{"compound": "ordered ScAl0.5Ga0.5O3", "space_group": "R3, rhombohedral", "method": "WC", "remark": "doubtful: it includes the strain energy of another functional's geometry", "energy of mixing from Al3GaO6 and Sc3GaO6 in the R3 structure [meV/atom]": 12.36}